Simulation summary

monoclinic BiSbTe3 (P2/m, No. 10), N_i, ordered phase of the alloy by r2SCAN+rVV10 => distance from the N atom to its nearest neighbour, Sb (charge -1) 2.07 Å